The reaction OH* + BuSH → SBu* + H2O (BuSH = butanethiol) on a-SiO2 (4.1 OH/nm²) (1.45 nm² supercell, gas pressure 10 Pa) was studied in transition-state theory on r2SCAN+rVV10 (remark: this method missed its lab check on sticking probabilities; one patch of a glass that a learned potential made; the slab has a lower form), where its log10 of net reaction events per site per second at 150 °C, disregarding competing reactions equals -9.5, its log10 of net reaction events per site per second at 250 °C, disregarding competing reactions equals -8.0, its log10 of net reaction events per site per second at 350 °C, disregarding competing reactions equals -6.9 and its log10 of net reaction events per site per second at 450 °C, disregarding competing reactions equals -6.1.